Simulation summary

Q: What does DFT (PBE) give for a tin dopant on an antimony site (SnSb) (site 1 of 2) in Al6AsPSb4 (space group No. 3) (1 in 8)?
A: The lattice constant a is 5.982 Å, the lattice constant b is 5.990 Å, the lattice constant c is 9.642 Å, the mean distance from the doped site to its 4 nearest neighbours is 2.667 Å and the change in volume per atom is 0.122 %.